| formula | space group | system | functional | result |
|---|---|---|---|---|
| HfNiZn2 | F-43m | - | LDA | formation enthalpy -0.32 eV/atom |
| TaRu2Si | P4/mmm | same cell size and shape as WRu2Si | LDA | DOS within ~0.2 eV of EF 0.698 states/eV per atom; Fermi velocity averaged over the Fermi surface 5.067 10⁵ m/s |
| VRu3O8 | Immm | - | GGA-PBEsol | lowest Γ-point phonon frequency excluding acoustic modes (imaginary reported as negative) -325.8 cm-1 |
| Ba2Ca2Zn2Bi3As | Cm | - | HSE06 | calculated band gap 0.56 eV |